First-principles data

PET-MAD-S 1.6 (machine-learned potential) run on Sr2CaTl2As4 in C2/m (remark: without LO-TO splitting) finished: highest optical phonon frequency at Γ = 178 1/cm
PET-MAD-S 1.6+D3(BJ) (machine-learned potential) run on Bi2Te2ICl in P3m1 (remark: without LO-TO splitting) finished: highest optical phonon frequency at Γ = 191 1/cm
SevenNet-0 (machine-learned potential) run on Zr3Si4C7 in R3m (remark: without LO-TO splitting) finished: highest optical phonon frequency at Γ = 841 1/cm
EAM (force field) run on FeCo9Pd2 in P3m1 (remark: without LO-TO splitting) finished: highest optical phonon frequency at Γ = 310 1/cm
PET-OMat-S (machine-learned potential) run on HfIr5Cd4 in P4/mmm (remark: without LO-TO splitting) finished: highest optical phonon frequency at Γ = 175 1/cm
MACE-MPA-0 (machine-learned potential) run on CoNiSn in P-62m (remark: without LO-TO splitting) finished: highest optical phonon frequency at Γ = 239 1/cm
MACE-MPA-0 (machine-learned potential) run on BaSrLiRuO6 in F-43m (remark: without LO-TO splitting) finished: highest optical phonon frequency at Γ = 683 1/cm
r2SCAN run on Cd3Zn8 in C2/m (remark: doubtful: it relaxed to a cell whose proportions differ from the given one's by over 8%; without LO-TO splitting) finished: highest optical phonon frequency at Γ = 195 1/cm
MACE-MPA-0 (machine-learned potential) run on TaIr2Co in Amm2 (remark: without LO-TO splitting) finished: highest optical phonon frequency at Γ = 210 1/cm
PBEsol run on Fe3MnPtNi7 in Pmmm (remark: without LO-TO splitting) finished: highest optical phonon frequency at Γ = 281 1/cm
MACE-MPA-0 (machine-learned potential) run on Ca2Au4GaGe3 in P-4m2 (remark: without LO-TO splitting) finished: highest optical phonon frequency at Γ = 202 1/cm
PBEsol run on FePt2Ag in P4/mmm (remark: without LO-TO splitting) finished: highest optical phonon frequency at Γ = 262 1/cm
HSE06 run on Pt3Se2 in R32 (remark: without LO-TO splitting) finished: highest optical phonon frequency at Γ = 206 1/cm
PET-MAD-S 1.6 (machine-learned potential) run on Ag3AlF8 in C222 (remark: without LO-TO splitting) finished: highest optical phonon frequency at Γ = 628 1/cm
r2SCAN+D3(BJ) run on In2SeS in P-6m2 (remark: without LO-TO splitting) finished: highest optical phonon frequency at Γ = 281 1/cm
PET-OMAD-S (machine-learned potential) run on LaPdSn4 in Cmcm (remark: without LO-TO splitting) finished: highest optical phonon frequency at Γ = 179 1/cm
PET-OMat-S (machine-learned potential) run on Ag2PuCl6 in C2/m (remark: without LO-TO splitting) finished: highest optical phonon frequency at Γ = 271 1/cm
PET-OMat-S (machine-learned potential) run on Sr2CaCoS6 in P2_1/c (remark: without LO-TO splitting) finished: highest optical phonon frequency at Γ = 378 1/cm
optB88-vdW run on HgZnSTe in R3m (remark: without LO-TO splitting) finished: highest optical phonon frequency at Γ = 280 1/cm
PBEsol run on PtPdGeSi in P4mm (remark: without LO-TO splitting) finished: highest optical phonon frequency at Γ = 329 1/cm
PBEsol+D3(BJ) run on C6H12N2Te4 in P-1 (remark: without LO-TO splitting) finished: highest optical phonon frequency at Γ = 3073 1/cm
r2SCAN run on Pt4Co4Al in I4/mmm (remark: without LO-TO splitting) finished: highest optical phonon frequency at Γ = 349 1/cm
PBEsol run on GaAsAl4N2P4 in Cm (remark: without LO-TO splitting) finished: highest optical phonon frequency at Γ = 803 1/cm
PET-OMAD-S (machine-learned potential) run on ZrW3 in Immm (remark: without LO-TO splitting) finished: highest optical phonon frequency at Γ = 256 1/cm
SevenNet-l3i5 (machine-learned potential) run on Ca2AlNbO6 in Fm-3m (remark: without LO-TO splitting) finished: highest optical phonon frequency at Γ = 864 1/cm
HISS run on W4Ag in I4/m (remark: without LO-TO splitting) finished: highest optical phonon frequency at Γ = 208 1/cm
PET-MAD-S 1.6+D3(BJ) (machine-learned potential) run on SrGaSiH in P3m1, -1.2% biaxial strain in the (10-10) plane (remark: without LO-TO splitting) finished: highest optical phonon frequency at Γ = 1140 1/cm
MACE-MPA-0 (machine-learned potential) run on Co4Pt5Cu in P4/mmm (remark: without LO-TO splitting) finished: highest optical phonon frequency at Γ = 225 1/cm
MACE-MPA-0 (machine-learned potential) run on Co5Ir in P4/mmm (remark: without LO-TO splitting) finished: highest optical phonon frequency at Γ = 225 1/cm
PET-OMat-S (machine-learned potential) run on Cs2LiNF6 in Fm-3m, pressure: 3 GPa (remark: without LO-TO splitting) finished: highest optical phonon frequency at Γ = 437 1/cm
PBEsol run on cubic perovskite CsPbCl3 (remark: without LO-TO splitting) finished: highest optical phonon frequency at Γ = 138 1/cm
MACE-MPA-0 (machine-learned potential) run on Y5ScAl2O2 in Amm2 (remark: without LO-TO splitting) finished: highest optical phonon frequency at Γ = 267 1/cm